H-passivated AlN(000-1), neutral Ga atom on Al's site, θ_H = 0.75 ML, cell area 1.00 nm² by r2SCAN+rVV10 -> Bader charge of the Ga atom (in the second atomic layer) 1.67 e, Bader charge of the Ga atom (in the fourth atomic layer) 1.65 e, Bader charge of the Ga atom (in the sixth atomic layer) 1.65 e